Compound	Symmetry	System	Functional	Remark	Result
CaAl₂Si₂	No. 164	r2SCAN structure	LAK	its Fermi surface is small, so slight doping could change this greatly	ballistic-limit conductance per cross-sectional area, current crossing the (0001) plane 0.00975 ×10¹⁵ S/m²; ballistic-limit conductance per cross-sectional area, current crossing the (101̄0) plane 0.0173 ×10¹⁵ S/m²; ballistic-limit conductance per cross-sectional area, current crossing the (112̄0) plane 0.0175 ×10¹⁵ S/m²; ballistic-limit conductance per cross-sectional area, current crossing the (101̄1) plane 0.0163 ×10¹⁵ S/m²
gaseous SF4Cl	-	name: chlorotetrafluorosulfur	r²SCAN-D4//ωB97X-D3(BJ)	-	AIE 9.53 eV
the gas-phase silylation AlH(CH3)2 + SiHCl3 → Al(SiCl3)(CH3)2 + H2	-	-	CCSD(T)//ωB97X-D3(BJ)	not checked against measurements	ΔH_rxn at 298 K -0.4 kJ/mol
HBr/wz-ZnO(101̄0), hydroxylated (terminal OH: 3.0 nm⁻², bridging OH: 3.0 nm⁻², H₂O: 3.0 nm⁻²)	-	coverage 0.75 per nm², reacted: split into Br (unbound) and H (on O), 1 Br-H bond opened	rev-vdW-DF2//r²SCAN+rVV10	not checked against measurements	reactive adsorption energy relative to the gas-phase molecule (negative = exothermic) -1.19 eV
an isolated pair of neutral Nb and Pt atoms	-	lowest electronic state found, head-on collision, by centre-of-mass energy	scalar-relativistic CCSD(T)	not checked against measurements	closest-approach distance at 300 eV 0.957 Å; closest-approach distance at 1000 eV 0.725 Å
amorphous indium gallium zinc oxide with an atomic ratio of In:Ga:Zn = 1:3:2	-	O atom (bonded to 1 Ga and 2 Zn; 1.62 Å from the defect) at interstitial H (charge +1; as a hydroxyl; nearest metals Ga at 2.5 Å, Zn at 2.6 Å, Zn at 2.6 Å, Zn at 2.7 Å and Zn at 2.7 Å)	DFT (r2SCAN)	not checked against measurements; a learned potential made the glass; without the cell's charged background, about 0.2 eV higher per unit of positive charge; with the core hole its sign may differ	initial-state contribution to the O 1s binding energy shift from the average over O atoms in the defect-free film 0.03 eV; initial-state oxygen 1s core-electron binding energy minus that of the same atom without the defect 0.40 eV
isolated N⁰–Ar⁰ atom pair	-	lowest electronic state found, relative to the separate atoms	scalar-relativistic LDA	not checked against measurements	pair potential V(r) at r = 0.35 Å 854.5 eV; pair potential V(r) at r = 0.4 Å 614.4 eV; pair potential V(r) at r = 0.45 Å 458.4 eV; pair potential V(r) at r = 0.5 Å 352.6 eV; pair potential V(r) at r = 0.6 Å 216.3 eV; pair potential V(r) at r = 0.7 Å 126.8 eV
wurtzite ZnO alloyed with Na and Ga at 25% and 25% of the cation sites, respectively	-	stress-free, one quasi-random Zn24Na12Ga12O48 cell, uniform polarization reversal through the layered hexagonal structure	DFT (LDA)	the same calculation in r2SCAN+rVV10 missed its lab check; real films switch at far lower fields	forward-switching intrinsic E_c, from the steepest gradient of the energy–polarization path 12.2 MV/cm; theoretical intrinsic coercivity from the steepest slope of the polarization-reversal path, backward 13.6 MV/cm
InGaZnO4 (R3m) with Si on 25% of the Ga sites (3.1×10²¹ cm⁻³)	-	crystal with Ga and Zn in separate layers, periodic array of neutral dopants, at the undoped r2SCAN lattice, no spin-orbit coupling	LAK on r²SCAN geometries	the same calculation in HSE06 missed its lab check	electron conductivity effective mass 0.684 m_0; unscreened plasma energy ħω_p 2.49 eV
wurtzite AlN	No. 186	substitutional phosphorus impurity at the aluminum site (PAl), charge -2, P relaxed off the site, no free-carrier scattering, 1e20 defects/cm³	HSE06 (partly with r²SCAN force constants) + T-matrix and Boltzmann transport	the same calculation in r2SCAN missed its lab check on dopants that give free carriers; the defect's scattering is probably a little low	in-plane (⊥ c) lattice thermal conductivity at 300 K 94.1 W/(m K); c-axis lattice thermal conductivity κ_L at 300 K 103 W/(m K)
electron-attachment-induced fragmentation of vapor-phase PtOBr into PtO⁻ and neutral Br	-	-	B2GP-PLYP-D3(BJ)//ωB97X-D3(BJ)	not checked against measurements; a ground state's spin is unsure	E_th (thermochemical, 0 K) 0.56 eV
bare Co(0001)	-	Cl atom (in C3H7ClSi; bonded to Si, and to Co of the surface) of reacted Si(nPr)Cl3 (split into C3H7ClSi (on Co) and 2 × Cl (on Co)), coverage 1.19 per nm²	RPBE ΔSCF on r²SCAN+rVV10 geometries	its lab check passed, but had no case like this; other products may be lower	BE(Cl 2p3/2) relative to the Fermi edge with single-line experimental calibration 198.79 eV
a shorted capacitor of wurtzite GaN (0001) between Ag(111) electrodes	-	8 cation planes thick, fcc Ag strained to fit the film, abrupt single-domain model	HSE06 band edges on the r²SCAN+rVV10 line-up	this method missed its lab check; in GaN, electron barriers came out too high and hole barriers too low	Φ_n (P pointing away from the interface) 2.24 eV; electron SBH at the interface on the head side of the polarization vector 1.37 eV; E_F − E_V at the interface that the polarisation points away from 1.04 eV; Φ_p (P pointing toward the interface) 1.91 eV
Os	No. 194	freestanding 1.5-nm-diameter nanowire oriented along the [0001] direction, 54 atoms per repeat	DFT (r2SCAN)	-	N_broken/N_bulk for bonds no longer than 3.21 Å in the ideal cut 17 %; fraction of undercoordinated atoms in the ideal bulk-cut structure 56 %
second transition state in the aqueous cleavage of the Si-N bond of Si(OH)3-NH2 (a cluster model of silicon nitride) by acid hydrolysis with H3O⁺	-	6 further explicit waters, etchant at 1 mol/L, associative path; at this point: H transfer	ωB97M-V/SMD//B3LYP-D4	-	Wiberg bond order (WBO) of the silicon–nitrogen bond to the leaving group 0.45; IAO net charge q(Si) of the central atom 1.87 e; IAO-derived partial atomic charge on the N being displaced -0.76 e
gaseous BHEt	-	name: ethylhydridoboron	ωB97M-V//ωB97X-D3(BJ)	-	AIE 6.72 eV
a-InGaZnO (In:Ga:Zn = 1:1:4) with one O atom replaced by N	-	at an O site originally bonded to Ga at 1.83 Å, Zn at 1.98 Å, In at 2.05 Å, Fermi level at the conduction band minimum, against ½N2 and ½O2	hybrid DFT (HSE06)	a learned potential made the glass; not checked against measurements, and a related check on crystals missed; one site in one model	formation energy at charge +1 5.38 eV; formation energy at charge -1 4.34 eV
Si(100)-(2×1), with one H on each dimer atom	-	C atom (in C2H2; bonded to H and C, and to Si of the surface; one of 2 alike) of reacted C2H2 (inserted into a surface Si-Si bond), coverage 0.85 per nm²	PBEsol ΔSCF on r²SCAN+rVV10 geometries	not checked against measurements; other products may be lower; less sure, as electrons probably drifted into a level that the hole pulls down	chemical shift ΔE_b of the C 1s photoelectron line, referred to C attached to H and a second C in gas-phase C₂H₂ -2.93 eV
Rh(C2H4)2Cp adsorbed on Al/Rh-terminated RhAl(110)	-	-	RPBE//rev-vdW-DF2	the same calculation in rev-vdW-DF2 missed its lab check	formation energy (against Rh(C2H4)2Cp(g)) 0.26 eV; ΔE_f (vs. Rh(s), CH₄(g), H₂(g)) 11.61 eV
Pt(MeCp)Me3 adsorbed on bare MgO(100)	-	coverage 0.71 per nm², intact	RPBE-D3//r²SCAN+rVV10	not checked against measurements	E_ad (negative values indicate attraction to the surface) -1.04 eV
HfF₄(100) facet	-	reaction HfCl* + 3 F* → Hf vacancy + HfF3Cl(g) at a top Hf atom (originally bonded to 6 F), 1.52 nm² cell	r²SCAN+rVV10	not checked against measurements	desorption energy of the volatile etch product 3.59 eV
the gas-phase reaction HfCl3(NiPr2) → HfHCl3 + iPrN=CMe2	-	-	CCSD(T)//PBE0-D3(BJ)	not checked against measurements	enthalpy of reaction at 298 K 221.1 kJ/mol
AuAl	No. 11	aluminum on the gold site (AlAu), the 2e Au site whose nearest neighbor is Al at 2.61 Å, cell with β = 92°	r²SCAN + dilute-defect thermodynamics	not checked against measurements	low-temperature effective formation energy at exact stoichiometry 0.89 eV
an isolated pair of neutral H and Ti atoms	-	lowest electronic state found, classical scattering by the repulsive part of the potential, by centre-of-mass energy	scalar-relativistic r²SCAN	not checked against measurements	cross section for momentum transfer at an energy of 100 eV 0.800 Å²; cross section for momentum transfer at an energy of 300 eV 0.355 Å²; cross section for momentum transfer at an energy of 1000 eV 0.110 Å²; cross section for momentum transfer at an energy of 3000 eV 0.0295 Å²